Calculated properties

Q: What does r2SCAN give for trigonal KSn₂IrS₆ (P-31m)?
A: The energy given off on taking up O2 is 4.01 eV per molecule and the mass that the first step takes up as O2 is 14.5 %.

Task: estimate the r2SCAN+rVV10 result for alpha-arsenic telluride.
Answer: energy given off on taking up O2 4.31 eV per molecule and mass that the first step takes up as O2 9.0 %